Calculated properties

formula & system & functional & remark & result \\
\hline
Cu_i point defect near the interface of a-HfO$_{2}$ on a-In$_{3}$GaZn$_{2}$O$_{8}$ & 0.5 Å into the amorphous In3GaZn2O8 from interface 2, bonded to 4 O + 1 Zn at charge +3, bonded to 2 O + 1 Zn at charge +1 & TASK & one site in one model; includes a wider rearrangement of the stack; not converged with the cell's size & effective correlation energy U (charge +2) 1.25 eV \\
Si vacancy near the interface of a SiO$_{2}$ layer on 4H-SiC(11$\bar{2}$0) & 3.8 Å into the 4H-SiC from interface 1, at a site bonded to 4 C & TASK & one site in one model; the same calculation in HSE06 missed its lab check & effective correlation energy U (charge -2) 0.55 eV; effective correlation energy U (charge -3) 0.56 eV \\
O_i point defect near the interface of a-HfO$_{2}$ on a-Al$_{2}$O$_{3}$ & 0.9 Å into the amorphous Al2O3 from interface 2, bonded to 2 O at charge +2, bonded to 2 Al + 2 Hf at charge -2 & TASK & one site in one model; includes a wider rearrangement of the stack; the defect moves or rebonds away from this site; not converged with the cell's size; the same calculation in HSE06 missed its lab check & effective correlation energy U (charge -1) -0.25 eV \\